We ran PBEsol on rhombohedral Sc3S2 (R-3m, #166) (strained +6.75% in shear between [11-20] and [0001]) (remark: without LO-TO splitting) and found that its highest zone-center phonon is 371 cm⁻¹. We ran PBEsol on Ga2PSb (R3m) (remark: without LO-TO splitting) and found that its highest zone-center phonon is 351 cm⁻¹. When W2Nb4C5Si (P3m1) is calculated with PET-OMat-S (machine-learned potential) (remark: without LO-TO splitting), the highest zone-center phonon is 680 cm⁻¹. We ran PET-MAD-S 1.6 (machine-learned potential) on tetragonal NiCuIn4 (P4/mmm, #123) (under 1.5 GPa pressure) (remark: without LO-TO splitting) and found that its highest zone-center phonon is 189 cm⁻¹. We ran MACE-MPA-0 (machine-learned potential) on rhombohedral Lu2NO (R-3m, #166) (remark: without LO-TO splitting) and found that its highest zone-center phonon is 434 cm⁻¹. When monoclinic bismuth dioxide (C2/c, #15) is calculated with PBEsol (remark: without LO-TO splitting), the highest zone-center phonon is 633 cm⁻¹. When monoclinic strontium metavanadate (C2/m, #12) ((010) plane strained biaxially by +0.8%) is calculated with r2SCAN (remark: without LO-TO splitting), the highest zone-center phonon is 935 cm⁻¹. We ran PBEsol on orthorhombic CdHgZnSe3 (Pmm2, #25) (remark: without LO-TO splitting) and found that its highest zone-center phonon is 218 cm⁻¹. We ran PBEsol on trigonal Sb3AlN3P (P3m1, #156) (remark: without LO-TO splitting) and found that its highest zone-center phonon is 625 cm⁻¹. We ran PET-OMat-S (machine-learned potential) on cubic MnRuNiAl (F-43m, #216) (remark: without LO-TO splitting) and found that its highest zone-center phonon is 312 cm⁻¹. When tetragonal Si5C3Ge2 (I-4m2, #119) ((001) plane strained biaxially by +0.8%) is calculated with r2SCAN (remark: without LO-TO splitting), the highest zone-center phonon is 705 cm⁻¹. When cubic Ca2LaFeO6 (Fm-3m, #225) is calculated with r2SCAN (remark: not the ground state; without LO-TO splitting), the highest zone-center phonon is 791 cm⁻¹.